## Mn3Al3Si2Ge in Fmm2
TM results
remark: doubtful: the cell isn't fully relaxed
hole effective mass (harmonic mean over directions): 1.114 m_0
ΔE_mix vs. I4mm MnAlSi and I4mm MnAlGe: 7.388 meV per atom

## RbHg2InTe4 in I222, neutral rubidium vacancy defect (Vac_{Rb}), 32-atom supercell
DD-RSH-CAM results
remark: doubtful
cell spin magnetic moment: 1 μB